First-principles data

* ZrHfO4 [Pc, #7], (Si_Hf–Sc_Hf) defect complex, polar orthorhombic phase, Hf and Zr in alternate (001) planes, charge -1, C1 symmetry, local vibrational mode: the highest of 3, mainly a stretch of O-Si: PBEsol at r2SCAN's lattice (remark: its lab check passed, but had no case like this; the structure may be metastable in r2SCAN) ν_harm 839 cm⁻¹
* Al(CH3CH(CH2)CH3)2(Me-amd) adsorbate on the (Al,Ni)-terminated NiAl(110) slab, Me-amd: N,N'-dimethylacetamidinate: r2SCAN+rVV10//rev-vdW-DF2 (remark: the same calculation in rev-vdW-DF2 missed its lab check on binding energies) harmonic ΔG_ads at 200 °C, 10 Pa 0.00 eV, harmonic ΔG_ads at 300 °C, 10 Pa 0.34 eV